We ran DFT (PBEsol) on the band of the Zn-O stretch of OH bonded to two Zn (one mode per cell) at the reacting site after the step O-AlCl2* + H2O → O-AlCl(OH)* + HCl (earlier: AlCl3 monomer binds at O-H and loses Cl as HCl) on InGaZnO₄ (amorphous, surface OH: 6.9 nm⁻²) (1.2 nm² per periodic cell) (remark: one small patch, and a learned potential made the glass; the product may have lower forms) and found that its ⟨d⟩ of the stretching bonds is 2.015 angstrom. When the band of the Hf-Cl stretch of Cl bonded to Hf (mixed with the Hf-O stretch of OH bonded to Hf and Sn; one mode per cell) at the reacting site after the step Sn-O-H* + HfCl4 → Sn-O-HfCl3* + HCl (earlier: SnCl4 binds at O-H and loses Cl as HCl, then H2O replaces the grafted group's Cl with OH, releasing HCl (three times)) on SiO₂(101) (α-cristobalite, 4.9 single silanols/nm²) (1.6 nm² per periodic cell) is calculated with r2SCAN+rVV10 (remark: the product may have lower forms), the ⟨d⟩ of the stretching bonds is 2.318 angstrom and the k∥ (Cartesian, interatomic, along the bond) is 15.6 eV/Å².